Simulation summary

4H-SiC(0001) with 1 ML of H (one atop each surface Si), reaction Si-H* + BuSH → Si-SBu* + H2 (BuSH = butanethiol), 0.98 nm² surface unit cell, gas-phase pressure of 10 Pa by transition-state theory on rev-vdW-DF2//r2SCAN+rVV10 (remark: this method missed its lab check on sticking probabilities; on the hexagonally stacked one of this polytype's two terraces) -> log10 of the net turnover frequency in s⁻¹ at 150 °C, neglecting competing reactions -21.3, log10 of the net turnover frequency in s⁻¹ at 250 °C, neglecting competing reactions -17.4, log10 of the net turnover frequency in s⁻¹ at 350 °C, neglecting competing reactions -14.7, log10 of the net turnover frequency in s⁻¹ at 450 °C, neglecting competing reactions -12.7
pristine W(110), reaction MoOF4 → MoF4* + O* at a full inhibitor layer of acetylacetone (enol) (bound by Hacac → C5H7O2* + ½ H2; 2.7 per nm²), less one molecule per cell,, 1.48 nm² surface unit cell, gas-phase pressure of 10 Pa by transition-state theory on rev-vdW-DF2//r2SCAN+rVV10 (remark: not checked against measurements; its electronic state is in doubt; with estimated vibrations) -> log10 of the net turnover frequency in s⁻¹ at 250 °C, neglecting competing reactions 4.2, log10 of the net turnover frequency in s⁻¹ at 400 °C, neglecting competing reactions 4.0, log10 of the net turnover frequency in s⁻¹ at 550 °C, neglecting competing reactions 3.6
OH-terminated amorphous SiO2 (4.1 OH nm⁻²), reaction O-H* + Mo(NtBu)2(NMe2)2 → O-Mo(NtBu)2(NMe2)* + HNMe2 (Mo(NtBu)2(NMe2)2 = bis(tert-butylimido)bis(dimethylamido)molybdenum) at a full inhibitor layer of trimethoxy(propyl)silane (bound by Si(nPr)(OMe)3 + H* → SiC5H13O2* + CH4O; 2.8 per nm²), 1.45 nm² surface unit cell, gas-phase pressure of 10 Pa by transition-state theory on r2SCAN+rVV10 (remark: not checked against measurements; from a constrained structure, not a true saddle; one patch of a glass that a learned potential made; the final products' energy is unknown; the slab has a lower form; with estimated vibrations) -> log10 of the net turnover frequency in s⁻¹ at 150 °C, neglecting competing reactions -57.4, log10 of the net turnover frequency in s⁻¹ at 250 °C, neglecting competing reactions -48.0, log10 of the net turnover frequency in s⁻¹ at 350 °C, neglecting competing reactions -41.6
pristine Ru(0001), reaction Hf(NMe2)4 → C8H23HfN4* + H* (by C-H scission; Hf(NMe2)4 = tetrakis(dimethylamido)hafnium) at a full inhibitor layer of 2,2,6,6-tetramethyl-3,5-heptanedione (enol) (bound by Hthd → C11H19O2* + ½ H2; 1.9 per nm²), 1.57 nm² surface unit cell, gas-phase pressure of 10 Pa by transition-state theory on optB88-vdW//r2SCAN+rVV10 (remark: not checked against measurements; a product has no bond to the surface, and might desorb; assumes that the H is carried off; with estimated vibrations) -> log10 of the net turnover frequency in s⁻¹ at 150 °C, neglecting competing reactions -14.3, log10 of the net turnover frequency in s⁻¹ at 250 °C, neglecting competing reactions -12.8, log10 of the net turnover frequency in s⁻¹ at 350 °C, neglecting competing reactions -11.8
pristine Co(0001), reaction C4H9S* + H2O → BuSH + OH* at a full inhibitor layer of butanethiol (bound by BuSH → C4H9S* + ½ H2; 6.1 per nm²), 1.47 nm² surface unit cell, gas-phase pressure of 10 Pa by transition-state theory on optB88-vdW//r2SCAN+rVV10 (remark: r2SCAN+rVV10 missed its lab check on layers' densities and losses; a higher saddle may lie on the way) -> log10 of the net turnover frequency in s⁻¹ at 150 °C, neglecting competing reactions -19.7, log10 of the net turnover frequency in s⁻¹ at 250 °C, neglecting competing reactions -14.6, log10 of the net turnover frequency in s⁻¹ at 350 °C, neglecting competing reactions -11.2, log10 of the net turnover frequency in s⁻¹ at 450 °C, neglecting competing reactions -8.8
OH-terminated amorphous Al2O3 (7.2 OH nm⁻²), reaction O-H* + Mo(PhEt)2 → O-Mo(PhEt)(PhEt·H)* (Mo(PhEt)2 = bis(ethylbenzene)molybdenum) at a full inhibitor layer of acetylacetone (enol) (bound by Hacac + OH* → C5H7O2* + H2O; 3.6 per nm²), less one molecule per cell,, 1.11 nm² surface unit cell, gas-phase pressure of 10 Pa by transition-state theory on optB88-vdW//r2SCAN+rVV10 (remark: not checked against measurements; a lower path may exist; an unconfirmed saddle; crowded by its periodic images; one patch of a glass that a learned potential made; the product can fall back, so it assumes a further step that takes 1 s; the slab has a lower form; with estimated vibrations) -> log10 of the net turnover frequency in s⁻¹ at 150 °C, neglecting competing reactions -29.6, log10 of the net turnover frequency in s⁻¹ at 250 °C, neglecting competing reactions -27.1, log10 of the net turnover frequency in s⁻¹ at 350 °C, neglecting competing reactions -25.3
amorphous Si3N4 with 4.3 NH2 and 4.3 NH per nm², reaction N-H* + HfCl4 → N-HfCl3* + HCl at a full inhibitor layer of pivalic acid (bound by tBuCOOH + NH2* → C5H9O2* + NH3; 3.4 per nm²), 1.16 nm² cell, gas at 10 Pa by transition-state theory on optB88-vdW//r2SCAN+rVV10 (remark: not checked against measurements; from a constrained structure, not a true saddle; its edge-sharing tetrahedra may be unusually reactive; one patch of a glass that a learned potential made; the final products' energy is unknown; the slab has a lower form; with estimated vibrations) -> log10 of the net turnover frequency in s⁻¹ at 150 °C, neglecting competing reactions -40.7, log10 of the net turnover frequency in s⁻¹ at 250 °C, neglecting competing reactions -33.3, log10 of the net turnover frequency in s⁻¹ at 350 °C, neglecting competing reactions -28.2
OH-terminated amorphous HfO2 (6.7 OH nm⁻²), reaction [C5H7O2]* + Hf(NEtMe)4 → NEtMe* + [C5H7O2]Hf(NEtMe)3* (Hf(NEtMe)4 = tetrakis(ethylmethylamido)hafnium) at a full inhibitor layer of acetylacetone (enol) (bound by Hacac + OH* → C5H7O2* + H2O; 3.3 per nm²), less one molecule per cell,, 1.19 nm² surface unit cell, gas-phase pressure of 10 Pa by transition-state theory on rev-vdW-DF2//r2SCAN+rVV10 (remark: not checked against measurements; crowded by its periodic images; from a constrained structure, not a true saddle; one patch of a glass that a learned potential made; other bonds change too; the product can fall back, so it assumes a further step that takes 1 s; with estimated vibrations) -> log10 of the net turnover frequency in s⁻¹ at 150 °C, neglecting competing reactions -29.8, log10 of the net turnover frequency in s⁻¹ at 250 °C, neglecting competing reactions -25.8, log10 of the net turnover frequency in s⁻¹ at 350 °C, neglecting competing reactions -23.2
bare TiN(100), reaction Ru(C6H6)(chd) → Ru(chd)* + C6H6* (Ru(C6H6)(chd) = (benzene)(1,3-cyclohexadiene)ruthenium) at a full inhibitor layer of bis(dimethylamino)dimethylsilane (bound by SiMe2(NMe2)2 → SiC4H12N* + C2H6N*; 1.1 per nm²), less one molecule per cell,, 1.78 nm² cell, gas at 10 Pa by transition-state theory on optB88-vdW//r2SCAN+rVV10 (remark: not checked against measurements; a by-product's leaving isn't counted; from a constrained structure, not a true saddle; with estimated vibrations) -> log10 of the net turnover frequency in s⁻¹ at 150 °C, neglecting competing reactions 4.2, log10 of the net turnover frequency in s⁻¹ at 250 °C, neglecting competing reactions 3.8, log10 of the net turnover frequency in s⁻¹ at 350 °C, neglecting competing reactions 3.0
amorphous Ta2O5 with 4.7 OH per nm², reaction O-H* + Ru(tmm)(CO)3 → O-Ru(CO)3(tmm·H)* (Ru(tmm)(CO)3 = tricarbonyl(trimethylenemethane)ruthenium) at a full inhibitor layer of trimethoxy(propyl)silane (bound by Si(nPr)(OMe)3 + H* → SiC5H13O2* + CH4O; 1.6 per nm²), less one molecule per cell,, 1.27 nm² cell, gas at 10 Pa by transition-state theory on ωB97M-V//r2SCAN+rVV10 (remark: not checked against measurements; one patch of a glass that a learned potential made; the product can fall back, so it assumes a further step that takes 1 s; the slab has a lower form; with estimated vibrations) -> log10 of the net turnover frequency in s⁻¹ at 150 °C, neglecting competing reactions -9.0, log10 of the net turnover frequency in s⁻¹ at 250 °C, neglecting competing reactions -7.4, log10 of the net turnover frequency in s⁻¹ at 350 °C, neglecting competing reactions -7.0
pristine Mo(110), reaction MoO2Cl2 → MoO2Cl* + Cl* at a full inhibitor layer of butylamine (bound by BuNH2 → C4H10N* + ½ H2; 5.9 per nm²), less one molecule per cell,, 1.54 nm² surface unit cell, gas-phase pressure of 10 Pa by transition-state theory on optB88-vdW//r2SCAN+rVV10 (remark: not checked against measurements; from a constrained structure, not a true saddle; the adsorbed precursor is ionized, so this holds only at about one per cell; the inhibitors move aside, over an unknown barrier; the rate leaves out the wait in a deeper state, so may be far too fast; the top may be a constrained point on the way into the layer; with estimated vibrations) -> log10 of the net turnover frequency in s⁻¹ at 250 °C, neglecting competing reactions -4.8, log10 of the net turnover frequency in s⁻¹ at 400 °C, neglecting competing reactions -3.9, log10 of the net turnover frequency in s⁻¹ at 550 °C, neglecting competing reactions -3.2
bare Cu(111), reaction RuO4 → RuO4* (between the inhibitors) at a full inhibitor layer of benzotriazole (bound by benzotriazole → C6H4N3* + ½ H2; 4.7 per nm²), 1.48 nm² cell, gas at 10 Pa by transition-state theory on r2SCAN+rVV10 (remark: not checked against measurements; from a constrained structure, not a true saddle; the adsorbed precursor is ionized, so this holds only at about one per cell; the inhibitors move aside, over an unknown barrier; the top may be a constrained point on the way into the layer; with estimated vibrations) -> log10 of the net turnover frequency in s⁻¹ at 150 °C, neglecting competing reactions -8.2, log10 of the net turnover frequency in s⁻¹ at 250 °C, neglecting competing reactions -6.5, log10 of the net turnover frequency in s⁻¹ at 350 °C, neglecting competing reactions -5.3